DFT results

LiNi4Sn4Ge [P3m1, #156]
functional: r²SCAN
bulk resistivity at room temperature: 12 micro-ohm cm

LiMgRhZn [F-43m, #216]
functional: r²SCAN
bulk resistivity at room temperature: 7 micro-ohm cm

Li2PtH2 [I4/mmm, #139]
functional: r²SCAN
bulk resistivity at room temperature: 9 micro-ohm cm

YCdIn2 [P4/mmm, #123]
functional: r²SCAN
bulk resistivity at room temperature: 12 micro-ohm cm